MS1 predicts that Ti₃Ir₄In (space group P4/mmm, No. 123) has a density of states within about 0.4 eV of the Fermi level of 0.538 states/eV per atom.

r²SCAN gives CoAuSn₆ (space group R-3, No. 148) a lattice constant a of 6.404 Å and a lattice constant c of 16.18 Å.

r²SCAN gives Nb₃Ag (space group Fm-3m, No. 225) a density of 9.006 g/cm³, a mean distance to the nearest neighbour of 2.850 Å, a lattice constant a of 6.582 Å, a mean distance from Nb to its 8 nearest neighbours of 2.850 Å and a mean distance from Ag to its 8 nearest neighbours of 2.850 Å.

BEEF-vdW gives Ge₃STe₂ (space group P1, No. 1) a calculated gap between filled and empty levels of 0.114 eV.

rVV10 predicts that Ta2NbSe3 (space group R32) has a volume of 18.6 Å³ per atom.

r2SCAN+SOC predicts that tungsten at the vanadium position (W_V) in VPt₄ (space group C2/m, No. 12) (1 of 6 replaced) has a density of states within about 0.4 eV of the Fermi level of 0.992 states/eV per atom.

r2SCAN+SOC predicts that sulfur at the phosphorus position (SP) in NaCl-type indium monophosphide (1 of 16 replaced) has a density of states within about 0.4 eV of the Fermi level of 0.409 states/eV per atom.

r²SCAN predicts that the (110) face of Au₄Al₃ (space group I4/mmm, No. 139) (slab thickness = 12.2 Å) has a surface energy of 0.69 J/m².

MS0 predicts that the (100) face of ordered MgSe₀.₈Te₀.₂ (space group I-4m2, No. 119) (slab thickness = 8.6 Å) has a calculated band gap of 2.85 eV.

HSE06 gives YGaF₆ (space group Fm-3m, No. 225) an energy of formation of -3.57 eV per atom.

r²SCAN gives the (100) face of Cu₂MnSiS₄ (space group I-42m, No. 121) (slab thickness = 10.6 Å) an ionization potential of 6.29 eV.

HSE06 predicts that the (0001) face of lanthanum yttriate (space group R-3, No. 148) (slab thickness = 10.2 Å) has a calculated band gap of 2.84 eV.

r²SCAN gives TaWMo2 (space group P4/mmm) a density of states within about 0.2 eV of the Fermi level of 0.449 states/eV per atom and a mean Fermi velocity of 7.256 10⁵ m/s.

r²SCAN gives the (11-20) face of Au₃In₄Bi₃ (space group P3m1, No. 156) (slab thickness = 6.7 Å) a work function of 4.22 eV.

r²SCAN gives bromine at the tellurium position (BrTe) (site 4 of 4) in ordered ZnSe₀.₅Te₀.₅ (space group P3m1, No. 156) (1 of 12 replaced) (remark: doubtful) a substitution energy of 0.94 eV.

HISS predicts that RuNi₅ (space group Pmmn, No. 59) has a net moment of 1.04 μB per atom.

r²SCAN predicts that a neutral lanthanum vacancy (VLa) (7-fold site) in La₅Pb₃Sb (space group P6₃/mcm, No. 193) (36-atom supercell) has a mean outward shift of the defect site's first shell of neighbours of 0.030 Å and a largest shift of a host atom of 0.564 Å.

TM predicts that the (101) face of TiPtAu (space group P4/nmm, No. 129) (slab thickness = 9.3 Å) has a calculated band gap of 0.00 eV.

r2SCAN+rVV10 predicts that Se substituting for O in BaLaO (space group P4/nmm) (1 in 8) (remark: doubtful: a reported test of magnetic order or of stability may not show what is said of it) has a substitution energy of 1.93 eV.

PBEsol predicts that Ta5Pt (space group C2/m) has a density of states within about 0.2 eV of the Fermi level of 0.660 states/eV per atom.

PBEsol predicts that Y₃AgCu₂ (space group P4/mmm, No. 123) has an elastic constant C33 of 117.4 GPa, an elastic constant C44 of 38.25 GPa, a Poisson's ratio (Hill average) of 0.303, a longitudinal speed of sound in a polycrystal of 4.306 km/s, a transverse speed of sound in a polycrystal of 2.288 km/s and an elastic Debye temperature of 275.7 K.

r²SCAN predicts that bismuth at the antimony position (BiSb) in BaSbAs₂ (space group C2/m, No. 12) (1 of 8 replaced) has a density of states within about 0.4 eV of the Fermi level of 0.098 states/eV per atom.

r²SCAN gives V2MoB4 (space group Immm) a density of states within about 0.2 eV of the Fermi level of 0.377 states/eV per atom.

r2SCAN+SOC gives BaPt₃Cu₂ (space group P6/mmm, No. 191) a density of states within about 0.4 eV of the Fermi level of 0.496 states/eV per atom.